DFT results

Calculations on Hf0.5Zr0.5O2 (Pca2₁) doped with Sn at 6.25% of the cation sublattice (epitaxially strained to the (001) plane of the polar phase at 0% biaxial strain, in its own lowest-energy orientation, single Hf15Zr15Sn2O64 SQS) with r2SCAN+rVV10 yield a mean Bader charge of Sn of 2.60 e, a mean Bader charge of Hf of 2.73 e, a mean Bader charge of Zr of 2.69 e and a mean Bader charge of O of -1.35 e.
Calculations on the reaction NiCp(NO)* → Ni(NO)* + (Cp)* on Si-terminated NiSi2(111) precovered with 5.2 I per nm² (in-plane cell area 1.15 nm²) with RPBE//rev-vdW-DF2 (remark: it binds differently on the clean surface) yield an energy of the transition state less that on the clean surface, both relative to the gas of 2.08 eV.
Calculations on an O atom (bonded to 1 In and 2 Zn; 2.61 Å from the defect) at an O vacancy holding one H (charge -1; as H on metal; the missing O was bonded to 2 In, 1 Ga and 1 Zn; nearest metals In at 1.7 Å, Ga at 1.8 Å, Zn at 2.3 Å, In at 2.5 Å and Zn at 3.8 Å) in amorphous indium gallium zinc oxide with an atomic ratio of In:Ga:Zn = 4:1:1 with HSE06 on r2SCAN geometries (remark: such values missed their lab check; a learned potential made the glass; metals trap two of the electrons, and in HSE06 such forms are almost never as stable as charge +1) yield a quadrupole coupling C_Q of ¹⁷O of 4.66 MHz.
With r²SCAN, we obtain for a Zn vacancy near the amorphous HfO2/amorphous InGaZn4O7 interface (a-InGaZn4O7 side of interface 1, d = 2.2 Å) (remark: one site in one model; the glass itself may hold the carrier; the defect moves or rebonds away from this site; includes a wider rearrangement of the stack; a lower state of another sort isn't counted; the same calculation in HSE06 missed its lab check) a transition level above valence band of amorphous InGaZn4O7 (+1/-2) of 0.42 eV.